AgSr₂LaSe₄ (P2/m) / LDA / energy of formation: -1.6 eV/atom
Y₂ZnPd₃ (R-3m) / r2SCAN / energy of formation: -0.8 eV/atom
Ta3Mg (P4/mmm), on the lattice of Ta3In / r2SCAN / density of states within about 0.2 eV of the Fermi level: 0.767 states/eV per atom / mean Fermi velocity: 3.838 10⁵ m/s
Rb₂I₂BrCl (P-1), 2 + 2 superlattice / N12 (remark: doubtful: it includes the strain energy of another functional's geometry) / energy of formation: -1.2 eV/atom
ordered GaP₀.₈Sb₀.₂ (I-4m2) / evGW0@r²SCAN / theoretical smallest direct gap: 1.635 eV
LuTe (P-6m2) / PBEsol (remark: without LO-TO splitting) / top optical phonon: 158 cm-1
Ca₂Zn₃CdGa₂Al₂ (C2) / PBEsol / density of states within about 0.4 eV of the Fermi level: 0.339 states/eV per atom / shear modulus (Hill average): 32.51 GPa / Young's modulus (Hill average): 83.37 GPa / highest zone-centre vibration of the computed cell: 281.1 cm⁻¹ / energy of mixing from CaZn2GaAl and CaCd2GaAl in the Imm2 structure: 12.56 meV/atom / Poisson's ratio (Hill average): 0.282
MgY₃N (Pmmm) / PET-OMat-S (machine-learned potential) / shear modulus (Hill average): 33.13 GPa / Young's modulus (Hill average): 83.09 GPa / Poisson's ratio (Hill average): 0.254 / longitudinal speed of sound in a polycrystal: 4.848 km/s / transverse speed of sound in a polycrystal: 2.785 km/s / elastic Debye temperature: 320.5 K